Calculated properties

[DFT (PBEsol)] Au4In3Sn3Sb2 (space group R3m, No. 160): calculated energy gap = 0.00 eV